Simulation summary

| Formula | Space group | Case | Theory | Result |
|---|---|---|---|---|
| Y2SbTe | R-3m | neutral Sb vacancy, 28-atom cell | DFT (PBEsol) | near-Fermi-level density of states (DOS, window half-width ≈ 0.4 eV) 0.456 states/eV per atom |
| PdNi3Ga3Al | R3 | - | r²SCAN+rVV10 | near-Fermi-level density of states (DOS, window half-width ≈ 0.4 eV) 0.343 states/eV per atom |
| SrAuZn3 | I4mm | neutral Au vacancy, 25-atom cell | r²SCAN+SOC | near-Fermi-level density of states (DOS, window half-width ≈ 0.4 eV) 0.466 states/eV per atom |
| LuIr3B2 | P6/mmm | - | DFT (r2SCAN) | near-Fermi-level density of states (DOS, window half-width ≈ 0.4 eV) 0.298 states/eV per atom |
| PtAg3 | Pm-3m | substitutional indium on the silver site, site fraction 1/24 | HISS | near-Fermi-level density of states (DOS, window half-width ≈ 0.4 eV) 0.184 states/eV per atom |
| Li4Ba2Cd4Si3Ge | Cm | - | DFT (PBEsol) | near-Fermi-level density of states (DOS, window half-width ≈ 0.4 eV) 0.261 states/eV per atom; alloy formation enthalpy from the R-3m parent compounds Li2BaCd2Ge2 and Li2BaCd2Si2 0.463 meV per atom |
| Mg4Ir2GeSi | P-6m2 | - | optPBE-vdW | near-Fermi-level density of states (DOS, window half-width ≈ 0.4 eV) 0.300 states/eV per atom |
| Nb2AlC MAX phase | - | substitutional antimony on the niobium site, site fraction 1/16 | r²SCAN+rVV10 | near-Fermi-level density of states (DOS, window half-width ≈ 0.4 eV) 0.376 states/eV per atom |